{"formula": "V_Ga(H)_3 defect near the interface of an Al2O3 overlayer on GaN(0001)", "case": "in the GaN, 0.8 Å away from interface 1 with Al2O3, gallium face (0001)", "xc": "HSE06 hybrid DFT", "remark": "one site in one model", "M_tot (spin) for charge state +1 [μB]": 1, "Hirshfeld spin moment of the N atom carrying the most spin, charge state +1 [μB]": 0.75}
{"formula": "Si on Hf's site near the interface of Hf0.5Zr0.5O2/SiO2 on Si(001)", "case": "site bound to 6 O in a-Hf0.5Zr0.5O2, 0.7 Å away from interface 2, the first between SiO2 and Hf0.5Zr0.5O2", "xc": "HSE06 hybrid DFT", "remark": "one site in one model", "M_tot (spin) for charge state 0 [μB]": 0.00, "shortest bond distance from the Si atom, to a neighbouring O, charge state 0 [Å]": 1.629, "IAO charge of the Si atom, charge state 0 [e]": 1.75}
{"formula": "interstitial O near the interface of amorphous HfO2 on amorphous InGaZn4O7", "case": "1.0 Å into the amorphous InGaZn4O7 from interface 2, bonded to 2 O at charge +2, bonded to 2 Hf + 1 Zn at charge -2", "xc": "HSE06 hybrid DFT", "remark": "one site in one model; its depth differs with its charge", "M_tot (spin) for charge state -2 [μB]": 0.00, "shortest bond distance from the O atom, to a neighbouring Zn, charge state -2 [Å]": 1.943, "IAO charge of the O atom, charge state -2 [e]": -0.87}
{"formula": "O vacancy near the interface of HfO2/SiO2 on the Si(001) substrate", "case": "0.9 Å into the amorphous HfO2 from interface 3, the second SiO2/HfO2 interface, bonded to 2 hafnium and 1 silicon atoms", "xc": "HSE06 hybrid DFT", "remark": "one site in one model", "M_tot (spin) for charge state 0 [μB]": 0.00, "shortest Si-Hf internuclear distance across the vacancy with the defect in charge state 0 [Å]": 3.13}
{"formula": "O vacancy plus F close to the interface between orthorhombic-phase Hf0.5Zr0.5O2(100) and amorphous Al2O3", "case": "0.0 Å deep in a-Al2O3, measured from interface 1", "xc": "HSE06 hybrid DFT", "remark": "one site in one model", "M_tot (spin) for charge state -1 [μB]": 0.00, "shortest bond distance from the F atom, to a neighbouring Al, charge state -1 [Å]": 1.886, "IAO charge of the F atom, charge state -1 [e]": -0.47}
{"formula": "O vacancy with 2 N in place of 2 O beside it near the interface of orthorhombic HfO2(100) on amorphous SiO2", "case": "at a depth of 0.7 Å in orthorhombic HfO2, measured from interface 1", "xc": "HSE06 hybrid DFT", "remark": "one site in one model", "M_tot (spin) for charge state 0 [μB]": 0.00}
{"formula": "an O vacancy with added N near the interface of SiO2 on the polar faces of 4H-SiC", "case": "0.7 Å into the amorphous SiO2 from interface 2, the C face, (000-1), of 4H-SiC against SiO2", "xc": "HSE06 hybrid DFT", "remark": "one site in one model", "M_tot (spin) for charge state -1 [μB]": 0.00, "shortest bond distance from the N atom, to a neighbouring C, charge state -1 [Å]": 1.505, "IAO charge of the N atom, charge state -1 [e]": -0.93}
{"formula": "Si dangling bond (backed by two Si and one O) with As in place of the Si near the interface of SiO2 on Si0.75Ge0.25(001) strained to Si", "case": "distance from interface 2 into the Si0.75Ge0.25: 0.8 Å", "xc": "HSE06 hybrid DFT", "remark": "one site in one model", "M_tot (spin) for charge state -1 [μB]": 1, "shortest bond distance from the As atom, to a neighbouring Si, charge state -1 [Å]": 2.343, "IAO charge of the As atom, charge state -1 [e]": -0.05, "Hirshfeld spin moment of the As atom carrying the most spin, charge state -1 [μB]": 0.60}
{"formula": "single Se atom on free-standing graphene, divacancy with 4 rim C → N substitutions", "case": "at the TS for diffusion through the layer", "xc": "RPBE-D3(0) on r2SCAN+rVV10 geometries", "remark": "the top is no saddle, but the path's highest minimum; the spin state depends on the k-mesh", "net spin magnetic moment μ_s [μB]": 0.79}
{"formula": "V_Ga near the HfO2/GaN(0001) interface", "case": "4.2 Å deep in GaN from interface 2, the N-polar (000-1) face of GaN in contact with HfO2, 4-fold N coordinated", "xc": "HSE06 hybrid DFT", "remark": "one site in one model; the defect moves or rebonds away from this site", "M_tot (spin) for charge state +3 [μB]": 0.00, "d_min(N–N) across the vacancy, q = +3 [Å]": 1.12}
{"formula": "an O vacancy near the interface of SiO2 on relaxed Si0.25Ge0.75(001)", "case": "4.0 Å into the amorphous SiO2 from interface 1, at a site bonded to 2 Si", "xc": "HSE06 hybrid DFT", "remark": "one site in one model", "M_tot (spin) for charge state +1 [μB]": 1, "d_min(Si–Si) across the vacancy, q = +1 [Å]": 4.24, "Hirshfeld spin moment of the Si atom carrying the most spin, charge state +1 [μB]": 0.67}
{"formula": "O vacancy near the interface of SiO2 on Si0.5Ge0.5(001) at the in-plane lattice constant of Si", "case": "z = 0.4 Å into a-SiO2 (z = 0 at interface 1), bonding neighbors: 2 Si", "xc": "HSE06 hybrid DFT", "remark": "one site in one model", "M_tot (spin) for charge state +2 [μB]": 0.00, "d_min(Si–Si) across the vacancy, q = +2 [Å]": 4.24}
{"formula": "H interstitial defect near the Si3N4–GaN(1-100) interface", "case": "0.8 Å from interface 2 in a-Si3N4, bonded to 1 N for q = +1 and to 1 Ga + 1 Si for q = -1", "xc": "HSE06 hybrid DFT", "remark": "one site in one model", "M_tot (spin) for charge state 0 [μB]": 1, "shortest bond distance from the H atom, to a neighbouring Si, charge state 0 [Å]": 1.458, "IAO charge of the H atom, charge state 0 [e]": -0.18, "Hirshfeld spin moment of the N atom carrying the most spin, charge state 0 [μB]": 0.61}
{"formula": "interstitial K near the Si4O5N2/Si(001) interface", "case": "0.3 Å into the Si from interface 2, bonded to 1 H + 2 N + 6 O at charge +1, bonded to 1 H + 2 N + 2 O + 2 Si at charge -1", "xc": "HSE06 hybrid DFT", "remark": "one site in one model; its depth differs with its charge", "M_tot (spin) for charge state +1 [μB]": 0.00, "shortest bond distance from the K atom, to a neighbouring O, charge state +1 [Å]": 2.475, "IAO charge of the K atom, charge state +1 [e]": 0.90}
{"formula": "one Br atom on free-standing monolayer h-BN with a four-atom hole (one N and its three neighbours)", "case": "where it lands", "xc": "rev-vdW-DF2 on r2SCAN+rVV10 geometries", "remark": "bonds of the sheet break open", "net spin magnetic moment μ_s [μB]": 1, "largest counter-aligned local moment, magnitude within its PAW sphere [μB]": 0.40, "m_max in the PAW sphere [μB]": 0.42}
{"formula": "interstitial O near the interface of amorphous SiO2 on amorphous InGaZnO4", "case": "1.8 Å into the amorphous SiO2 from interface 1, bonded to 2 Si at charge +2, bonded to 2 Si at charge -2", "xc": "HSE06 hybrid DFT", "remark": "one site in one model; the defect moves or rebonds away from this site", "M_tot (spin) for charge state +1 [μB]": 1, "shortest bond distance from the O atom, to a neighbouring Si, charge state +1 [Å]": 1.609, "IAO charge of the O atom, charge state +1 [e]": -0.91, "Hirshfeld spin moment of the O atom carrying the most spin, charge state +1 [μB]": 0.69}
{"formula": "an O vacancy near the interface of amorphous La2O3 on amorphous HfO2", "case": "4.1 Å into the amorphous HfO2 from interface 2, at a site bonded to 3 Hf", "xc": "HSE06 hybrid DFT", "remark": "one site in one model", "M_tot (spin) for charge state +1 [μB]": 1, "d_min(Hf–Hf) across the vacancy, q = +1 [Å]": 3.55, "Hirshfeld spin moment of the Hf atom carrying the most spin, charge state +1 [μB]": 0.28}
{"formula": "a Ge vacancy near the interface of HfO2 on Ge(001)", "case": "4.7 Å into the Ge from interface 1, the upper (001) face of Ge against HfO2, at a site bonded to 4 Ge", "xc": "HSE06 hybrid DFT", "remark": "one site in one model", "M_tot (spin) for charge state -2 [μB]": 0.00, "d_min(Ge–Ge) across the vacancy, q = -2 [Å]": 3.08}
{"formula": "H interstitial defect near the HfO2–GaAs(110) interface", "case": "5.4 Å into the amorphous HfO2 from interface 1, the upper (110) face of GaAs against HfO2, bonded to 1 O at charge +1, bonded to 2 Hf at charge -1", "xc": "HSE06 hybrid DFT", "remark": "one site in one model", "M_tot (spin) for charge state -1 [μB]": 0.00, "shortest bond distance from the H atom, to a neighbouring Hf, charge state -1 [Å]": 1.930, "IAO charge of the H atom, charge state -1 [e]": -0.29}
{"formula": "near-interface N_O plus H in an a-HfO2/a-In2O3 stack", "case": "2.3 Å deep in a-In2O3, measured from interface 1", "xc": "HSE06 hybrid DFT", "remark": "one site in one model; the passivant doesn't stay bonded at the defect; its depth differs with its charge", "M_tot (spin) for charge state 0 [μB]": 0.00}
{"formula": "V_O + NH complex near the a-HfO2/a-Al2O3 interface", "case": "0.1 Å deep in a-Al2O3, measured from interface 1", "xc": "HSE06 hybrid DFT", "remark": "one site in one model; the passivant doesn't stay bonded at the defect", "M_tot (spin) for charge state +5 [μB]": 1, "Hirshfeld spin moment of the N atom carrying the most spin, charge state +5 [μB]": 0.56}
{"formula": "Ga substituting for Hf near the a-HfO2/a-InGa3Zn2O8 interface", "case": "z = 5.8 Å into a-HfO2 (z = 0 at interface 2), bonding neighbors: 7 O", "xc": "HSE06 hybrid DFT", "remark": "one site in one model", "M_tot (spin) for charge state 0 [μB]": 1, "shortest bond distance from the Ga atom, to a neighbouring O, charge state 0 [Å]": 1.902, "IAO charge of the Ga atom, charge state 0 [e]": 1.05, "Hirshfeld spin moment of the O atom carrying the most spin, charge state 0 [μB]": 0.58}
{"formula": "N-decorated V_O near the interface between amorphous SiO2 and monolayer MoS2", "case": "1.8 Å deep in a-SiO2, measured from interface 1", "xc": "HSE06+D3(BJ)", "remark": "one site in one model", "M_tot (spin) for charge state 0 [μB]": 1, "shortest bond distance from the N atom, to a neighbouring Si, charge state 0 [Å]": 1.729, "IAO charge of the N atom, charge state 0 [e]": -0.80, "Hirshfeld spin moment of the N atom carrying the most spin, charge state 0 [μB]": 0.77}
{"formula": "an As vacancy with added 2 H near the interface of Al2O3 on Ga-terminated GaAs(001)", "case": "1.7 Å into the GaAs from interface 1, the upper cation-terminated (001) face of GaAs against Al2O3", "xc": "HSE06 hybrid DFT", "remark": "one site in one model; the passivant doesn't stay bonded at the defect; the defect moves or rebonds away from this site; its depth differs with its charge", "M_tot (spin) for charge state +2 [μB]": 1, "Hirshfeld spin moment of the As atom carrying the most spin, charge state +2 [μB]": 0.18}
{"formula": "near-interface V_C at Al2O3/4H-SiC(0001)", "case": "in 4H-SiC, 1.4 Å from Si-face Al2O3/4H-SiC(0001) interface 1, site coordinated by 4 Si", "xc": "HSE06 hybrid DFT", "remark": "one site in one model; the defect moves or rebonds away from this site", "M_tot (spin) for charge state +1 [μB]": 1, "d_min(Si–Si) across the vacancy, q = +1 [Å]": 3.08, "Hirshfeld spin moment of the Si atom carrying the most spin, charge state +1 [μB]": 0.47}
{"formula": "In on Al's site near the interface of amorphous Al2O3 on amorphous InGa3Zn2O8", "case": "5.2 Å into the amorphous Al2O3 from interface 1, at a site bonded to 6 O", "xc": "HSE06 hybrid DFT", "remark": "one site in one model", "M_tot (spin) for charge state 0 [μB]": 0.00, "shortest bond distance from the In atom, to a neighbouring O, charge state 0 [Å]": 2.009, "IAO charge of the In atom, charge state 0 [e]": 1.31}
{"formula": "an O vacancy with added H and OH near the interface of SiO2 on Si(001) (model 2)", "case": "0.8 Å into the Si from interface 1", "xc": "HSE06 hybrid DFT", "remark": "one site in one model; its rebonding leaves an atom further out short of a bond", "M_tot (spin) for charge state -2 [μB]": 0.00}
{"formula": "free-standing GaS monolayer with As at the Ga site", "xc": "HSE06 hybrid DFT", "remark": "such sites, shapes and spins missed their lab check", "N_↑ − N_↓ (q = +2) [μB]": 0.0, "d_NN(As–S), q = +2 [Å]": 2.25, "net atomic charge of As from Bader analysis, charge state +2 [e]": 0.76, "N_↑ − N_↓ (q = +1) [μB]": 1, "d_NN(As–S), q = +1 [Å]": 2.26, "net atomic charge of As from Bader analysis, charge state +1 [e]": 0.52}
{"formula": "near-interface W vacancy in the amorphous HfO2/monolayer WSe2 stack", "case": "depth 3.2 Å in the WSe2 monolayer from interface 1, 6 Se neighbours", "xc": "HSE06+D3(BJ)", "remark": "one site in one model; the carrier is trapped on other atoms nearby; the defect moves or rebonds away from this site", "M_tot (spin) for charge state +1 [μB]": 1, "d_min(Se–Se) across the vacancy, q = +1 [Å]": 2.98, "Hirshfeld spin moment of the W atom carrying the most spin, charge state +1 [μB]": 0.38}
{"formula": "an O vacancy with added Cl near the interface of amorphous SiO2 on β-Ga2O3(-201)", "case": "1.0 Å into the β-Ga2O3 from interface 1", "xc": "HSE06 hybrid DFT", "remark": "one site in one model", "M_tot (spin) for charge state -1 [μB]": 0.00, "shortest bond distance from the Cl atom, to a neighbouring Ga, charge state -1 [Å]": 2.220, "IAO charge of the Cl atom, charge state -1 [e]": -0.07}
{"formula": "Si substituting for Hf near the a-HfO2/a-In3GaZn2O8 interface", "case": "z = 2.5 Å into a-HfO2 (z = 0 at interface 1), bonding neighbors: 8 O", "xc": "HSE06 hybrid DFT", "remark": "one site in one model", "M_tot (spin) for charge state +3 [μB]": 1, "shortest bond distance from the Si atom, to a neighbouring O, charge state +3 [Å]": 1.594, "IAO charge of the Si atom, charge state +3 [e]": 1.68, "Hirshfeld spin moment of the O atom carrying the most spin, charge state +3 [μB]": 0.49}
{"formula": "one CO molecule on free-standing graphene with a six-atom pore (one ring)", "case": "dissociated and chemically bound to the sheet", "xc": "HSE06-D3(BJ) on r2SCAN+rVV10 geometries", "remark": "one such state, which may not be the lowest; the spin state depends on the k-mesh", "net spin magnetic moment μ_s [μB]": 2, "largest counter-aligned local moment, magnitude within its PAW sphere [μB]": 0.53, "m_max in the PAW sphere [μB]": 0.80}